Computed values

- (001) SrRuPb2O6 surface [P21/c], film 12.4 angstroms in thickness: r2SCAN (remark: doubtful) workfunction 3.92 eV
- AcCoOsO6 [P312], neutral O vacancy, cell size N_atoms = 27: HSE06 density of states N(E) averaged over approximately EF ± 0.4 eV 0.018 states/eV per atom, total spin magnetic moment of the cell 8 μB, maximum atom-resolved spin moment 1.646 μB
- LaRu2Ge2 [I4/mmm], (100) surface, 4.3 Å film: TM density of states N(E) averaged over approximately EF ± 0.2 eV 1.030 states/eV per atom
- Ca6Mg5Al [C2/m]: rev-vdW-DF2 density of states N(E) averaged over approximately EF ± 0.4 eV 0.751 states/eV per atom
- (11-20) Ti2NbAl3 surface [P-3m1], film 9.0 angstroms in thickness: BEEF-vdW (remark: doubtful: it includes the strain energy of another functional's geometry) γ_surf 1.72 J m⁻²
- Pb6S2Se3Te [P-3m1], neutral Se vacancy (site 1 of 2), 48-atom cell, from the pure elements: LDA (remark: doubtful: it includes the strain energy of another functional's geometry) formation energy E_f 2.36 eV
- (110) Ti5Te4 surface [I4/m], film 21.4 angstroms in thickness: r2SCAN workfunction 3.77 eV
- MgYAlGe2 [P3m1], Li substitutional on Mg, with 11.1% lithium: r2SCAN density of states N(E) averaged over approximately EF ± 0.4 eV 0.133 states/eV per atom
- TaWS3Se [Pm]: HSEsol density of states N(E) averaged over approximately EF ± 0.4 eV 0.309 states/eV per atom
- (100) Ta10W surface [C2/m], film 17.5 angstroms in thickness: PBEsol γ_surf 2.99 J m⁻²
- MgNbCo2, (110) surface slab, ~9 Å thick: r2SCAN net spin moment 0.34 Bohr magnetons per atom
- CuHg2GaSe4 [I-42m], neutral Se vacancy, 32-atom cell, μi = μi(pure element): r2SCAN formation energy E_f 2.02 eV
- (010) Ga2AlP3 surface [Cc], film 5.8 angstroms in thickness: HSEsol electron affinity 4.84 eV
- (100) Cd3Hg2Te5 surface [Imm2], film 4.6 angstroms in thickness: PET-OMat-S (machine-learned potential) γ_surf 0.12 J m⁻²
- TiTe [P4/nmm], neutral Ti-on-Te antisite, 32-atom cell: rVV10 density of states N(E) averaged over approximately EF ± 0.4 eV 0.830 states/eV per atom
- Ru3Pt2Ni [P3m1]: SevenNet-l3i5 (machine-learned potential) formation energy 0.11 eV per atom
- Ti3GaCN [P-3m1], Ge substitutional on Ga, 1 out of 8: r2SCAN length of lattice vector a 3.048 angstrom, unit-cell parameter c 18.05 angstrom, doped-site bond distance d_avg, averaged over the 12 nearest neighbours 2.912 angstrom, relative change in volume per atom -0.244 %
- Pd5Pt7Al4 [Amm2]: PET-OMat-S (machine-learned potential) transverse sound velocity vt of the polycrystalline aggregate 2.134 km/s, Debye temperature derived from elastic moduli 289.5 K
- Ga2S2Te [I41md], Se substitutional on Ga, 1 out of 12: vdW-DF2 calculated largest energy gap near the Fermi level 1.494 eV, calculated energy gap between occupied and unoccupied states 0.052 eV
- Ni7Al [I4/mmm]: PET-OMat-S (machine-learned potential) (remark: without LO-TO splitting) maximum zone-center phonon frequency (no LO-TO splitting) 331 cm⁻¹
- (001) AgAl surface [Fd-3m], film 10.0 angstroms in thickness: r2SCAN+D4 (remark: doubtful) density of states N(E) averaged over approximately EF ± 0.2 eV 0.365 states/eV per atom
- Pb2Sn8Se5Te5 [P1], Sb substituting for Te (site 2 of 5), 1 in 10: PBEsol substitutional energy 0.65 eV
- MnFe3CoPd2Ni [C2/m]: PBEsol (remark: doubtful: the cell and its end members may not have kept one structure) ΔE_mix vs. I4/mmm Fe4CoPd2Ni and I4/mmm Mn4CoPd2Ni 29.60 meV per atom
- chalcopyrite CdGeAs2, Y substitutional on Cd, 1 out of 10: SevenNet-0 (machine-learned potential) substitutional energy -1.55 eV